Calculated properties

r²SCAN+SOC gives TaNi5 in P-62m (-3% uniaxial strain along [0001]) a ΔE vs. the undeformed cell of 10.44 meV atom⁻¹ and a longitudinal stress in uniaxial tension (+) or compression (−) of -9.756 GPa.
PBEsol predicts that V2MoO8 in Cmm2 (+2% equibiaxial strain in (001), other strain components zero) has a ΔE vs. the undeformed cell of 13.18 meV atom⁻¹ and a half-trace of the in-plane stress tensor (compression negative) of 7.888 GPa.
MACE-MPA-0 (machine-learned potential) gives beta-TeO3 (under uniaxial strain of +2% in the [0001] direction) a ΔE vs. the undeformed cell of 2.456 meV atom⁻¹ and a longitudinal stress in uniaxial tension (+) or compression (−) of 3.307 GPa.
PBEsol gives ordered Mg0.25Cd0.75S0.75Se0.25 in P3m1 (-2.4% equibiaxial strain in (0001)) a ΔE vs. the undeformed cell of 8.258 meV atom⁻¹ and a half-trace of the in-plane stress tensor (compression negative) of -2.228 GPa.
PET-MAD-S 1.6 (machine-learned potential) gives Nb2W3Mo4 in P-3m1 (+1% equibiaxial strain in (0001), other strain components zero) a ΔE vs. the undeformed cell of 4.365 meV atom⁻¹ and a half-trace of the in-plane stress tensor (compression negative) of 4.240 GPa.
PBEsol predicts that InAl2B2N5 in Imm2 (uniaxially strained by +3% along [001], zero transverse strain) has a ΔE vs. the undeformed cell of 11.05 meV atom⁻¹ and a longitudinal stress in uniaxial tension (+) or compression (−) of 12.72 GPa.
r2SCAN predicts that Sc3AlN4 in C2/m (+1.5% biaxial strain in the (001) plane, other dimensions held) has a ΔE vs. the undeformed cell of 7.555 meV atom⁻¹ and a half-trace of the in-plane stress tensor (compression negative) of 7.664 GPa.
PET-MAD-S 1.6 (machine-learned potential) predicts that ordered Mg0.8Zn0.2S0.4Se0.6 in Imm2 (+1.5% equibiaxial strain in (001), other strain components zero) has a ΔE vs. the undeformed cell of 3.843 meV atom⁻¹ and a half-trace of the in-plane stress tensor (compression negative) of 1.653 GPa.